Simulation summary

compound; symmetry; system; theory; remark; result
Fe7Co5Pt2; Cmmm; -; EAM (force field); doubtful: it relaxed to a cell whose proportions differ from the given one's by over 8%; volume 11.6 Å³/atom
M'-yttrium orthotantalate; -; neutral Vac_Y, 24-atom cell; DFT (PBE); -; "net spin moment of the cell 3 μB; largest spin moment on one atom 0.441 μB"